First-principles data

| Compound | Symmetry | Case | Method | Remark | Result |
|---|---|---|---|---|---|
| hcp Ru(10-10) capped with a thin melt-quenched TaN layer | - | layer areal density 43 atoms nm⁻², mean over 2 realizations, cleaved with the outermost plane 0.78 Å above the second, in-plane cell area 92 Å² | r²SCAN + Boltzmann transport | this method missed its lab check; a learned potential made the layer | diffuseness 1 - p of electron scattering (share of drift momentum lost, 0 if specular) 0.722; added resistivity times thickness per surface of a thick film (averaged over current directions) 4.88 μΩ cm nm; added resistivity times thickness per surface of a thick film (current along [1-210]) 6.34 μΩ cm nm; added resistivity times thickness per surface of a thick film (current along [0001]) 3.42 μΩ cm nm |
| amorphous InGaZnO_x (In/Ga/Zn molar ratio 1/1/4) | - | O atom (bonded to 1 In, 1 Ga and 1 Zn; 2.81 Å from the defect) at interstitial H (charge -1; as H on metal; nearest metals Ga at 1.6 Å, In at 2.2 Å, Zn at 2.5 Å, In at 3.4 Å and Ga at 3.5 Å) | HSE06 on r²SCAN geometries | such values missed their lab check; a learned potential made the glass; usually not the lowest form at this charge; includes a lasting rearrangement of the glass | quadrupole coupling C_Q of ¹⁷O 4.31 MHz |
| MoOI3(ads) → MoI3(ads) + O(ads) on the Mo(110) surface | - | - | harmonic transition-state theory on r²SCAN+rVV10//rev-vdW-DF2 | the same calculation in rev-vdW-DF2 missed its lab check on barriers; further bonds break past the saddle | log10 of the forward rate constant in s⁻¹ (200 °C) 11.9; log10 of the forward rate constant in s⁻¹ (300 °C) 12.0; log10 of the forward rate constant in s⁻¹ (400 °C) 12.1 |
| CH3CH2CH2CH3 adsorbed on Ru(0001) | - | - | optB88-vdW//rev-vdW-DF2 | the same calculation in rev-vdW-DF2 missed its lab check on binding energies | harmonic free energy of adsorption at 10 Pa (200 °C) 0.50 eV; harmonic free energy of adsorption at 10 Pa (300 °C) 0.73 eV; harmonic free energy of adsorption at 10 Pa (400 °C) 0.96 eV |
| Os (osmium) | P6_3/mmc | freestanding 0.65 nm (0001) film, 3-monolayer film, J ∥ [11-20], 300 K | PBEsol + non-self-consistent spin-orbit coupling on rescaled r²SCAN geometries | not checked against measurements | ballistic conductance per width 12.0 G₀/nm; ballistic conductance per cross-sectional area 1.44 ×10¹⁵ S/m²; ratio to the bulk's ballistic conductance per area 1.28; ratio to the bulk's conductivity (at the same constant relaxation time) 1.10 |
| gaseous diethylzinc (ZnEt2) | - | Zn atom (bonded to 2 C), gas phase, single molecule | HSE06 ΔSCF on r²SCAN+rVV10 geometries | its lab check passed, but lacked some of these elements | core-level Zn 2p3/2 binding-energy shift (relative to Zn bonded to 2 C in gaseous ZnMe2) -0.28 eV |
| AlN(0001) with three NH2 and one NH3 per four outermost Al atoms, one on each | - | surface N atom (bonded to 2 H and Al; accepting 3 H bonds from N, donating an H bond to N; level with the adsorbate-free surface's top heavy atom) beside reacted HF (split into F (on Al) and H (on N)), coverage = 1.00/nm2 | PBEsol ΔSCF on r²SCAN+rVV10 geometries | its lab check passed, but had no case like this; the slab has an unscreened polarization field; the slab's own field lowers the top's lines by roughly 0.55 eV against the substrate's; other products may be lower | core-level N 1s binding energy (from the vacuum level of the adsorbate-free surface, calibrated to one measured line) 401.29 eV; core-level N 1s binding-energy shift (relative to the substrate's own line) 0.44 eV |
| hydrogen interstitial (H_i) in amorphous In-Si oxide with In:Si = 5:1 | - | H sitting 2.32 Å from the In it is bonded to, first O neighbour of H at 2.42 Å, defect in the 0 charge state | r2SCAN | a learned potential made the glass | Bader charge of H -0.01 e |
| 4H-SiC | P63mc | Mg on Si's site next to interstitial C, 4H polytype, charge -2, Cs symmetry | r2SCAN | - | bond length C-C (at the defect) 1.332 Å; net spin moment 0 μB |
| baddeleyite-type hafnium dioxide | - | fluorine in an interstitial position adjacent to hydrogen in an interstitial position, charge -1, spin 1/2, about C1 symmetry, nucleus: Hf with 7 O at 2.07 to 2.25 Å, 3.19 Å from the atom with the most spin | HSE06 | hardly checked against measurements for such a metal; this charge is never the stable one; the orbital term is left out, and may be large; the isotropic part lacks core polarization | principal ¹⁷⁷Hf hyperfine value (smallest in size) -8.00 MHz; principal ¹⁷⁷Hf hyperfine value (middle in size) -23.6 MHz; principal ¹⁷⁷Hf hyperfine value (largest in size) -26.1 MHz |
| first transition state in the aqueous cleavage of the Si-O bond of Si(CH3)2(CH2OC(O)(C(CH3)(=CH2)))-OCH3 by OH⁻ | - | 3 further explicit waters, etchant at 1 mol/L, associative path; at this point: Si-O forms | B3LYP-D4/C-PCM | - | Si-O distance (bond to the leaving group) 1.706 Å; magnitude of the imaginary frequency 57 cm-1; Si-O distance (forming bond) 2.647 Å; angle between the forming bond and the bond to the leaving group 174 degrees |
| Au3Hf | Pmmn | after r2SCAN structural relaxation, unit cell with a < c < b | LAK + Boltzmann transport with a constant mean free path | not checked against measurements | transverse orbital magnetoresistance Δρ/ρ (averaged over three axes, with field times mean free path at 100 T nm) 1.8 %; transverse orbital magnetoresistance Δρ/ρ (averaged over three axes, with field times mean free path at 1000 T nm) 38 %; longitudinal orbital magnetoresistance Δρ/ρ (averaged over three axes, with field times mean free path at 100 T nm) 0.86 %; longitudinal orbital magnetoresistance Δρ/ρ (averaged over three axes, with field times mean free path at 1000 T nm) 15 % |
| gas-phase ion-pair dissociation e⁻ + OsOCl2 → OsOCl⁺ + Cl⁻ + e⁻ | - | - | B2GP-PLYP-D3(BJ)//ωB97X-D3(BJ) | not checked against measurements; a ground state's spin is unsure | thermochemical threshold energy at 0 K 9.67 eV |
| A-type lanthanum(III) oxide | - | silicon incorporated on the lanthanum sublattice, charge -1, atom: O with 1 Si at 1.82 Å and 5 La at 2.59 to 2.97 Å, 1.8 Å from the defect | r2SCAN | - | Bader charge of O (ground state) -1.55 e; change in the Bader charge of O (from the perfect crystal) -0.11 e |
| CH2CCC on Ni/Si-terminated NiSi(111) | - | - | r²SCAN+rVV10//rev-vdW-DF2 | the same calculation in rev-vdW-DF2 missed its lab check | formation energy (against CH4(g) and H2(g)) 5.27 eV |
| elementary step SiBr2I* + * → SiBr2* + I* on C54-TiSi2(111) with Si termination | - | - | harmonic transition-state theory on RPBE//rev-vdW-DF2 | - | log10 of the forward rate constant in s⁻¹ (200 °C) 12.1; log10 of the forward rate constant in s⁻¹ (300 °C) 12.1; log10 of the forward rate constant in s⁻¹ (400 °C) 12.2; log10 of the backward rate constant in s⁻¹ (300 °C, per site at unit coverages) 10.2 |